Relaxed structures from a DFT study of C on As's site at the Ga core of the Frank partial of vacancy type in GaAs (F-43m)

They can include metastable forms and reference structures, such as a clean host or a free molecule. Learned potentials proposed many of the starting structures, and made any amorphous part.

The defect in the dipole's cell (As307CGa308, charge -1), relaxed in r2SCAN:
616
Lattice="21.3215 -21.2769 -1.8854 20.0624 21.2769 1.9412 0 0 16.0337" pbc="T T T"
Ga 26.284 -11.027 0.039
Ga 28.51 -7.559 0.01
As 33.065 -7.441 0.036
Ga 7.865 -6.642 0.038
Ga 35.272 -6.259 0.047
As 28.476 -5.155 0.036
As 7.915 -4.17 0.03
Ga 30.48 -3.751 -0.008
As 35.28 -3.736 0.043
Ga 10.279 -3.616 -0.03
Ga 3.353 -2.956 0.026
Ga 37.635 -2.856 0.047
As 3.497 -0.47 0.039
As 37.707 -0.359 0.033
As 19.102 -18.346 0.076
Ga 21.488 -17.579 0.086
As 21.58 -15.116 0.07
Ga 23.937 -14.332 0.062
Ga 16.933 -14.114 0.068
As 23.966 -11.87 0.057
As 16.993 -11.646 0.068
Ga 19.339 -10.953 0.068
Ga 12.426 -10.409 0.07
As 26.283 -8.573 0.051
As 19.373 -8.504 0.071
As 12.443 -7.952 0.087
Ga 21.696 -7.754 0.067
Ga 14.812 -7.392 0.062
As 21.698 -5.313 0.078
As 14.845 -4.959 0.069
Ga 23.996 -4.539 0.066
Ga 17.192 -4.329 0.08
As 24.116 -2.112 0.084
As 17.25 -1.91 0.104
Ga 19.568 -1.178 0.088
Ga 12.707 -0.593 0.106
Ga 14.96 2.117 0.228
As 12.604 1.739 0.882
Ga 9.471 7.587 1.792
Ga 31.802 0.909 1.91
As 7.359 6.194 1.944
As 14.094 7.658 1.93
As 9.529 10.047 1.882
Ga 11.683 11.349 1.918
Ga 27.459 -14.276 2.04
As 27.473 -11.774 2.048
Ga 29.68 -10.587 2.016
As 29.742 -8.121 2.028
As 8.958 -7.57 2.049
Ga 31.86 -6.716 2.014
As 31.827 -4.196 1.997
As 4.506 -3.836 2.028
Ga 6.895 -3.165 2.032
Ga 34.029 -2.931 2.026
As 27.653 -1.951 2.048
As 7.174 -0.65 2.024
As 34.048 -0.316 2.003
Ga 4.813 0.321 2.019
Ga 38.946 0.45 2.036
Ga 25.327 1.895 2.008
As 4.969 2.823 2.009
As 32.131 3.416 1.958
Ga 7.376 3.616 2.02
Ga 34.514 4.002 1.991
As 25.309 4.316 2.01
Ga 27.647 4.909 2
Ga 20.833 5.293 2.031
As 34.638 6.496 1.996
As 27.723 7.346 1.99
As 20.849 7.735 1.994
Ga 30.101 7.851 1.987
Ga 23.164 8.47 1.994
Ga 16.342 8.582 1.967
As 30.122 10.312 1.987
As 23.189 10.916 1.978
As 16.31 11.024 1.951
Ga 25.528 11.599 1.981
Ga 18.615 11.862 1.963
As 25.563 14.048 1.972
As 18.638 14.318 1.951
Ga 20.978 15.099 1.962
As 21.046 17.561 1.953
As 22.678 -18.406 2.095
Ga 17.927 -17.497 2.077
As 25.117 -15.142 2.069
As 18.056 -15.017 2.071
Ga 20.417 -14.279 2.075
As 20.474 -11.817 2.071
As 13.541 -11.346 2.062
Ga 22.811 -11.043 2.064
Ga 15.893 -10.723 2.071
As 22.835 -8.588 2.068
As 15.918 -8.271 2.077
Ga 25.144 -7.757 2.06
Ga 18.265 -7.625 2.076
Ga 11.307 -6.965 2.062
As 25.143 -5.315 2.069
As 18.29 -5.188 2.086
As 11.324 -4.48 2.072
Ga 20.605 -4.457 2.083
Ga 27.404 -4.374 2.073
Ga 13.734 -4.114 2.075
As 20.693 -2.021 2.084
As 13.711 -1.718 2.087
Ga 23.005 -1.258 2.082
Ga 16.09 -1.077 2.097
As 22.999 1.169 2.056
As 16.261 1.315 2.105
Ga 18.531 2.088 2.076
As 18.542 4.519 2.052
Ga 13.997 5.265 2.135
As 11.57 4.754 2.543
As 12.749 1.502 3.399
As 10.847 6.895 3.667
Ga 29.502 -1.704 3.789
Ga 12.898 8.287 3.911
As 12.89 10.719 3.926
As 15.147 14.25 3.94
As 17.503 17.595 3.94
As 19.968 20.875 3.94
As 12.446 -7.94 4.043
Ga 28.511 -7.565 4.043
As 33.05 -7.433 4.017
Ga 35.264 -6.259 4.048
As 35.269 -3.735 4.029
Ga 3.353 -2.96 4.024
Ga 37.628 -2.854 4.049
Ga 26.341 -1.271 4.02
As 3.502 -0.475 3.997
As 37.701 -0.357 4.035
Ga 1.161 0.397 3.988
As 30.515 0.479 3.967
Ga 35.343 0.506 4.004
Ga 15.049 2.112 4.041
As 8.556 2.62 4.048
As 35.607 3.038 4.003
Ga 3.747 3.657 3.994
As 28.727 4.095 4.023
As 21.921 4.442 4.043
Ga 31.116 4.442 3.986
Ga 24.233 5.165 4.032
As 31.206 6.91 3.99
Ga 33.566 7.467 4.003
As 24.277 7.601 3.993
As 17.443 7.776 3.992
Ga 26.613 8.264 3.975
Ga 19.741 8.578 4.001
As 26.642 10.701 3.977
As 19.751 11.028 3.975
Ga 29.015 11.245 3.988
Ga 15.132 11.773 3.952
Ga 22.079 11.787 3.982
As 22.121 14.246 3.969
Ga 24.474 14.966 3.978
Ga 17.465 15.126 3.952
Ga 19.87 18.397 3.951
As 19.103 -18.346 4.085
Ga 21.489 -17.583 4.098
As 21.578 -15.12 4.082
Ga 23.934 -14.337 4.077
Ga 16.938 -14.112 4.073
As 23.96 -11.874 4.071
As 16.996 -11.646 4.073
Ga 19.342 -10.953 4.076
Ga 26.274 -11.03 4.055
Ga 12.434 -10.396 4.052
As 26.281 -8.573 4.064
As 19.375 -8.504 4.079
Ga 21.698 -7.758 4.075
Ga 14.811 -7.372 4.088
Ga 7.858 -6.639 4.053
As 21.705 -5.316 4.085
As 28.501 -5.175 4.077
As 14.838 -4.934 4.103
Ga 24.007 -4.549 4.076
Ga 17.189 -4.326 4.092
As 7.901 -4.164 4.061
Ga 30.545 -3.84 4.061
As 24.075 -2.118 4.108
As 17.251 -1.907 4.085
Ga 19.569 -1.172 4.08
Ga 12.716 -0.785 4.147
Ga 8.251 0.116 4.149
As 26.376 1.117 4.057
As 19.571 1.259 4.106
Ga 21.876 2.007 4.062
As 15.174 4.506 4.097
Ga 17.439 5.342 4.056
Ga 10.269 -3.64 4.178
Ga 11.031 3.1 4.258
As 10.356 -1.221 4.82
Ga 28.598 1.796 4.766
Ga 9.553 7.352 5.79
As 9.59 9.904 5.835
As 7.347 6.158 5.906
As 13.994 7.53 5.945
Ga 11.676 11.343 5.917
As 27.487 -11.794 6.048
Ga 29.714 -10.649 5.969
As 29.77 -8.175 6.021
Ga 31.889 -6.769 6.035
As 31.888 -4.262 6.046
As 4.47 -3.851 6.037
Ga 34.069 -2.956 6.042
As 34.125 -0.345 6.021
Ga 4.667 0.342 6.027
Ga 38.953 0.449 6.042
Ga 31.922 0.846 5.971
As 4.951 2.825 5.998
As 32.147 3.393 5.986
Ga 7.375 3.609 6.02
Ga 34.517 4.01 6.007
As 25.344 4.331 6.03
Ga 27.674 5.046 6.009
As 34.644 6.501 6.01
As 27.711 7.446 5.998
As 20.863 7.724 6.002
Ga 30.106 7.871 5.989
Ga 16.252 8.515 5.985
Ga 23.179 8.456 6.003
As 30.131 10.328 5.993
As 23.193 10.904 5.986
As 16.283 10.979 5.963
Ga 25.534 11.578 5.988
Ga 18.593 11.839 5.974
As 25.562 14.034 5.984
As 18.627 14.303 5.959
Ga 20.969 15.092 5.967
As 21.043 17.556 5.956
As 22.689 -18.405 6.107
Ga 17.932 -17.492 6.086
As 25.135 -15.143 6.078
As 18.058 -15.011 6.081
Ga 20.417 -14.275 6.083
Ga 27.492 -14.299 6.054
As 20.476 -11.812 6.081
As 13.535 -11.318 6.07
Ga 22.81 -11.038 6.075
Ga 15.896 -10.73 6.077
As 22.839 -8.582 6.079
As 15.923 -8.285 6.08
Ga 25.149 -7.754 6.071
As 8.972 -7.578 6.055
Ga 18.267 -7.627 6.085
Ga 11.357 -7.093 6.075
As 25.151 -5.308 6.082
As 18.291 -5.193 6.094
As 11.411 -4.664 6.086
Ga 20.608 -4.462 6.092
Ga 27.408 -4.367 6.085
Ga 13.747 -4.011 6.109
Ga 6.836 -3.166 6.062
As 20.659 -2.028 6.103
As 27.735 -1.947 6.066
Ga 22.97 -1.267 6.11
Ga 16.218 -1.035 6.111
As 6.925 -0.634 6.084
As 22.947 1.161 6.074
As 16.066 1.369 6.148
Ga 25.227 1.903 6.052
Ga 18.403 2.101 6.097
As 18.517 4.529 6.08
Ga 13.902 5.082 6.082
Ga 20.821 5.281 6.052
As 13.864 -1.566 6.156
As 12.105 3.446 6.395
Ga 28.623 1.813 7.243
As 10.385 -1.184 7.347
As 10.695 6.888 7.851
Ga 12.826 8.219 7.936
As 12.863 10.683 7.93
As 15.134 14.246 7.944
As 17.499 17.598 7.944
As 19.991 20.879 7.947
Ga 28.534 -7.596 8.043
As 7.915 -4.171 8.046
Ga 10.279 -3.616 7.987
Ga 3.353 -2.956 8.041
Ga 29.525 -1.714 7.985
Ga 26.378 -1.222 8.038
Ga 8.335 0.213 7.964
Ga 1.159 0.398 8.027
As 30.546 0.48 7.985
Ga 35.357 0.508 8.036
As 26.414 1.154 8.045
As 8.585 2.831 8.048
As 35.616 3.041 8.013
Ga 3.767 3.657 8.003
As 28.741 4.11 7.992
Ga 31.125 4.479 7.973
Ga 24.243 5.155 8.037
As 31.21 6.937 7.994
Ga 33.57 7.492 8.008
As 24.277 7.594 8.018
As 17.451 7.776 7.985
Ga 26.612 8.263 8.021
Ga 19.747 8.577 7.994
As 26.639 10.698 8.003
As 19.752 11.025 7.979
Ga 29.011 11.241 7.998
Ga 15.107 11.761 7.956
Ga 22.077 11.783 7.985
As 22.112 14.24 7.974
Ga 24.461 14.955 7.981
Ga 17.457 15.125 7.957
Ga 19.874 18.4 7.956
As 19.105 -18.344 8.093
Ga 21.49 -17.578 8.103
As 21.582 -15.115 8.087
Ga 23.939 -14.331 8.08
Ga 16.948 -14.098 8.086
As 23.969 -11.869 8.075
As 17.003 -11.633 8.085
Ga 26.287 -11.027 8.058
Ga 19.348 -10.944 8.085
Ga 12.428 -10.406 8.087
As 26.289 -8.572 8.071
As 19.382 -8.495 8.089
As 12.445 -7.949 8.104
Ga 21.705 -7.748 8.086
Ga 14.814 -7.389 8.08
As 33.062 -7.446 8.05
Ga 7.865 -6.642 8.054
Ga 35.27 -6.262 8.066
As 21.717 -5.304 8.096
As 28.511 -5.193 8.079
As 14.849 -4.957 8.087
Ga 24.024 -4.541 8.095
Ga 17.196 -4.327 8.1
Ga 30.562 -3.876 8.061
As 35.279 -3.736 8.058
Ga 37.636 -2.855 8.063
As 24.116 -2.108 8.111
As 17.263 -1.909 8.133
Ga 19.587 -1.179 8.132
Ga 12.707 -0.593 8.122
As 3.497 -0.47 8.055
As 37.71 -0.358 8.05
As 19.578 1.252 8.076
Ga 21.879 2.002 8.083
As 21.931 4.438 8.055
As 15.115 4.522 8.125
Ga 17.394 5.345 8.087
Ga 14.962 2.117 8.245
Ga 10.726 4.38 8.164
As 12.604 1.739 8.895
Ga 9.467 7.593 9.817
As 14.091 7.663 9.94
As 9.521 10.054 9.914
Ga 11.681 11.346 9.933
As 4.505 -3.836 10.044
Ga 6.894 -3.165 10.048
As 7.173 -0.649 10.04
As 34.068 -0.304 10.031
Ga 4.813 0.321 10.035
Ga 31.89 1.022 9.977
As 4.968 2.824 10.026
As 32.166 3.496 9.993
Ga 7.375 3.617 10.037
Ga 34.549 4.036 10.014
Ga 27.65 4.915 10.019
As 7.358 6.196 9.963
As 34.655 6.522 10.015
As 27.724 7.35 10.007
As 20.85 7.735 10.012
Ga 30.102 7.857 10.004
Ga 23.165 8.469 10.011
Ga 16.339 8.584 9.981
As 30.123 10.317 10.004
As 23.19 10.915 9.994
As 16.307 11.026 9.964
Ga 25.529 11.598 9.997
Ga 18.613 11.863 9.978
As 25.563 14.048 9.988
As 18.636 14.319 9.965
Ga 20.977 15.1 9.976
As 21.044 17.561 9.967
As 22.679 -18.405 10.113
Ga 17.936 -17.491 10.096
As 25.118 -15.14 10.087
As 18.063 -15.011 10.089
Ga 20.424 -14.273 10.093
Ga 27.458 -14.274 10.06
As 20.482 -11.809 10.088
As 27.472 -11.77 10.072
As 13.547 -11.336 10.081
Ga 22.818 -11.034 10.082
Ga 15.899 -10.714 10.089
Ga 29.676 -10.581 10.057
As 22.847 -8.577 10.086
As 15.924 -8.264 10.095
As 29.732 -8.112 10.09
Ga 25.156 -7.742 10.081
As 8.958 -7.569 10.066
Ga 18.273 -7.618 10.094
Ga 11.308 -6.964 10.079
Ga 31.884 -6.778 10.062
As 25.165 -5.294 10.102
As 18.301 -5.182 10.104
As 11.324 -4.479 10.089
Ga 20.618 -4.45 10.104
Ga 27.434 -4.356 10.097
As 31.882 -4.271 10.072
Ga 13.733 -4.113 10.092
Ga 34.05 -2.94 10.056
As 20.741 -2.017 10.125
As 27.702 -1.921 10.126
As 13.71 -1.718 10.103
Ga 16.089 -1.076 10.116
Ga 38.95 0.452 10.054
As 23.006 1.164 10.091
As 16.261 1.316 10.123
Ga 25.334 1.873 10.101
Ga 18.532 2.09 10.098
As 25.319 4.3 10.062
As 18.542 4.52 10.07
Ga 13.995 5.268 10.147
Ga 20.832 5.294 10.054
Ga 23.074 -1.262 10.157
As 11.569 4.756 10.557
As 12.747 1.503 11.411
Ga 29.686 -1.668 11.644
As 10.848 6.894 11.685
Ga 12.899 8.285 11.926
As 12.891 10.716 11.942
Ga 3.354 -2.96 12.04
As 3.502 -0.474 12.014
Ga 1.162 0.398 12.006
As 30.543 0.549 11.973
Ga 35.358 0.512 12.031
As 35.618 3.046 12.025
Ga 3.748 3.659 12.012
As 28.738 4.116 12.039
Ga 31.125 4.476 12.021
As 31.21 6.935 12.013
Ga 33.574 7.48 12.023
As 24.276 7.608 12.014
As 17.44 7.778 12.006
Ga 26.614 8.265 11.994
Ga 19.738 8.581 12.016
As 26.643 10.702 11.995
As 19.75 11.031 11.989
Ga 29.016 11.246 12.006
Ga 15.132 11.771 11.969
Ga 22.077 11.79 11.995
As 15.149 14.248 11.956
As 22.121 14.249 11.983
Ga 24.473 14.966 11.994
Ga 17.466 15.127 11.968
As 17.505 17.596 11.956
Ga 19.872 18.397 11.966
As 19.97 20.875 11.957
As 19.107 -18.344 12.105
Ga 21.493 -17.58 12.117
As 21.582 -15.115 12.1
Ga 23.937 -14.33 12.095
Ga 16.942 -14.107 12.091
As 23.965 -11.864 12.09
As 17.001 -11.641 12.09
Ga 26.278 -11.012 12.077
Ga 19.347 -10.946 12.093
Ga 12.435 -10.394 12.07
As 26.287 -8.55 12.089
As 19.384 -8.496 12.096
As 12.447 -7.938 12.06
Ga 21.708 -7.745 12.093
Ga 28.495 -7.484 12.095
As 33.073 -7.465 12.059
Ga 14.812 -7.37 12.105
Ga 7.858 -6.638 12.07
Ga 35.274 -6.265 12.07
As 21.722 -5.303 12.101
As 14.839 -4.933 12.118
Ga 24.021 -4.518 12.117
Ga 17.191 -4.324 12.107
As 7.9 -4.163 12.077
Ga 30.558 -3.864 12.103
As 35.284 -3.738 12.056
Ga 37.639 -2.853 12.069
As 17.254 -1.905 12.099
Ga 19.573 -1.173 12.096
As 37.711 -0.355 12.055
As 26.42 1.028 12.126
As 19.572 1.259 12.125
Ga 21.878 2.005 12.094
Ga 15.044 2.115 12.056
As 8.554 2.619 12.065
As 21.921 4.442 12.063
As 15.17 4.509 12.11
Ga 24.232 5.174 12.061
Ga 17.435 5.345 12.071
As 28.45 -5.073 12.174
Ga 10.268 -3.64 12.195
As 24.242 -2.098 12.157
Ga 12.711 -0.783 12.161
Ga 8.249 0.116 12.166
Ga 11.03 3.099 12.272
Ga 26.602 -1.351 12.577
As 10.353 -1.221 12.837
Ga 28.596 1.833 12.8
Ga 9.555 7.346 13.81
As 7.347 6.157 13.924
As 9.593 9.895 13.861
Ga 11.687 11.319 13.945
Ga 29.71 -10.637 13.983
As 29.764 -8.16 14.04
As 34.121 -0.34 14.034
Ga 4.666 0.342 14.045
Ga 31.917 0.865 14.009
As 4.952 2.825 14.015
As 32.152 3.405 14.006
Ga 7.376 3.608 14.037
Ga 34.522 4.017 14.026
As 25.346 4.326 14.046
Ga 27.673 5.047 14.03
As 34.648 6.507 14.028
As 27.712 7.448 14.018
As 13.994 7.529 13.961
As 20.86 7.728 14.017
Ga 30.105 7.878 14.014
Ga 16.252 8.515 14.001
Ga 23.174 8.469 14.017
As 30.131 10.333 14.013
As 23.191 10.913 14.001
As 16.284 10.978 13.979
Ga 25.534 11.579 14.005
Ga 18.593 11.84 13.99
As 25.562 14.035 14
As 18.628 14.303 13.976
Ga 20.97 15.092 13.984
As 21.044 17.556 13.973
As 22.691 -18.404 14.125
Ga 17.93 -17.493 14.104
As 25.136 -15.142 14.095
As 18.057 -15.012 14.098
Ga 20.417 -14.272 14.101
Ga 27.493 -14.297 14.071
As 20.478 -11.808 14.098
As 27.488 -11.79 14.065
As 13.533 -11.321 14.087
Ga 22.814 -11.026 14.093
Ga 15.894 -10.732 14.094
As 22.847 -8.568 14.097
As 15.922 -8.287 14.097
Ga 25.157 -7.721 14.094
As 8.972 -7.576 14.072
Ga 18.266 -7.628 14.1
Ga 11.357 -7.093 14.092
Ga 31.893 -6.772 14.057
As 25.176 -5.272 14.11
As 18.289 -5.194 14.108
As 11.41 -4.664 14.103
Ga 20.604 -4.461 14.103
As 31.901 -4.273 14.081
Ga 13.745 -4.01 14.125
As 4.469 -3.851 14.054
Ga 6.836 -3.166 14.079
Ga 34.071 -2.956 14.06
As 20.67 -2.029 14.107
Ga 22.994 -1.289 14.104
Ga 16.21 -1.033 14.119
As 6.924 -0.634 14.101
Ga 38.958 0.45 14.063
As 22.962 1.148 14.088
Ga 25.249 1.895 14.076
Ga 18.396 2.104 14.11
As 18.512 4.532 14.095
Ga 13.9 5.08 14.098
Ga 20.815 5.284 14.066
Ga 27.358 -4.09 14.169
As 13.858 -1.565 14.169
As 16.06 1.371 14.162
C 27.487 -2.062 14.268
As 12.107 3.439 14.409
Ga 29.251 -1.799 15.281
Ga 28.627 1.803 15.271
As 10.384 -1.184 15.364
Ga 26.423 -1.344 15.852
As 30.464 0.337 15.912
As 10.702 6.875 15.866
Ga 8.334 0.212 15.981
Ga 1.16 0.399 16.045
Ga 35.351 0.502 16.049
As 26.425 1.064 16.03
As 35.614 3.035 16.028
Ga 3.768 3.658 16.02
As 28.735 4.1 16.011
Ga 31.119 4.467 15.995
Ga 24.234 5.174 16.034
As 31.207 6.928 16.013
Ga 33.565 7.487 16.027
As 24.272 7.608 16.028
As 17.45 7.776 16.002
Ga 12.832 8.21 15.959
Ga 26.611 8.264 16.038
Ga 19.746 8.578 16.011
As 12.873 10.671 15.958
As 26.638 10.7 16.02
As 19.751 11.026 15.996
Ga 29.01 11.243 16.017
Ga 15.112 11.757 15.975
Ga 22.076 11.785 16.003
As 15.142 14.243 15.966
As 22.112 14.242 15.992
Ga 24.46 14.955 15.998
Ga 17.463 15.125 15.976
As 17.505 17.597 15.964
Ga 19.877 18.399 15.975
As 19.995 20.879 15.966
As 19.574 1.253 16.084
Ga 21.876 2.001 16.082
As 8.586 2.828 16.065
As 21.927 4.439 16.063
As 15.114 4.522 16.143
Ga 17.392 5.345 16.104
Ga 10.73 4.369 16.182
